Simulation summary

Calculations on an ordered monolayer of the sulfonic acid C6H6O3S (R-SO3H → RSO3* + ½ H2, R = phenyl) on bare Ru(0001) (3.97 molecules per nm², 2 per cell) with optB88-vdW on rev-vdW-DF2 geometries (remark: this kind of calculation missed its lab check; such changes were mostly too negative; noisy by about 0.05 eV) yield a Φ<sub>coated</sub> − Φ<sub>uncoated</sub> of -2.85 eV.
With r²SCAN ΔSCF on r²SCAN+rVV10 geometries, we obtain for a C atom (bonded to 2 H and C, and to N of the surface) of intact adsorbed C2H4 on bare GaN(10-10) (coverage 1.01 per nm²) (remark: its lab check passed, but had no case like this) a C 1s BE (vs. E<sub>vac</sub> of the adsorbate-free surface, one-point calibration to experiment) of 290.25 eV.
With LAK on r²SCAN geometries, we obtain for an O atom (bonded to 1 In and 3 Zn; 3.32 Å from the defect) at interstitial H (charge -1; as a hydroxyl; nearest metals Zn at 2.5 Å, Zn at 2.5 Å, In at 2.6 Å, In at 2.9 Å and In at 3.1 Å) in amorphous In-Zn oxide (In:Zn = 1:1) (remark: such values missed their lab check; a learned potential made the glass; it may ionize in a larger cell; metals trap two of the electrons, and in HSE06 such forms are almost never as stable as charge +1; includes a lasting rearrangement of the glass) a nuclear quadrupole coupling constant C_Q of ¹⁷O of -2.54 MHz.
With r²SCAN+rVV10, we obtain for a GaS multilayer of 4 layers with stacking sequence AbbA, CaaC, AbbA, BccB (stacking listed bottom to top, anions in uppercase) a lattice constant set equal to that of the freestanding monolayer of 3.576 Å.